DFT results

[r2SCAN] pristine Zr-terminated (010) surface of CrB-type ZrSi, cut with its top layer 0.67 Å above the next (Si) layer, primitive surface cell (remark: not checked against measurements): electron interband reflection coefficient = 0.05
[r2SCAN+rVV10//rev-vdW-DF2] Si₂H₆ on the (111) surface of copper (remark: the same calculation in rev-vdW-DF2 missed its lab check; an adsorbate has partly split): chemisorption or physisorption energy (negative if bound) = -1.53 eV, energy of formation from SiH₄(g) and H₂(g) = -1.40 eV